When WO3 (P-421m, No. 113) (-0.75% biaxial strain parallel to (100)) is calculated with DFT-PBEsol (remark: without LO-TO splitting), the top zone-centre optical mode is 1035 1/cm.
When SrMg3Pd2 (P6/mmm, No. 191) is calculated with PET-OMat-S (machine-learned potential) (remark: without LO-TO splitting), the top zone-centre optical mode is 337 1/cm.
When 211 MAX phase Zr2AlC is calculated with DFT (r2SCAN) (remark: without LO-TO splitting), the top zone-centre optical mode is 567 1/cm.
When YInS2 (R3m, No. 160) is calculated with MACE-MPA-0 (machine-learned potential) (remark: without LO-TO splitting), the top zone-centre optical mode is 255 1/cm.
We ran rVV10 on W4S3Se5 (P3m1) (+2.4% biaxial strain in the (0001) plane) (remark: without LO-TO splitting) and found that its top zone-centre optical mode is 383 1/cm.
When VF5 (P4/n) (at 1.5 GPa) is calculated with SevenNet-l3i5+D3(BJ) (machine-learned potential) (remark: without LO-TO splitting), the top zone-centre optical mode is 767 1/cm.
When gamma-GaSe (R3m) (+2% uniaxial strain along [1-100], other dimensions held) is calculated with HSE06+D3 (remark: without LO-TO splitting), the top zone-centre optical mode is 308 1/cm. Experimentally, unstrained GaSe (γ, R3m) has a highest zone-centre phonon of 307.4 cm⁻¹ (single crystal, 298 K, A1 mode, Raman scattering).
When Ta2Al3Si (Fmmm, No. 69) is calculated with DFT (r2SCAN) (remark: without LO-TO splitting), the top zone-centre optical mode is 426 1/cm.